Simulation summary

We ran MGGAC on a (100)-oriented FePPd surface (No. 129) (5.4 Å film) and found that its DOS within ~0.2 eV of E_F is 0.545 states/eV per atom, its DOS spin polarization near E_F is -1.45 % and its maximum spin magnetic moment on a single atom is 2.757 μ_B.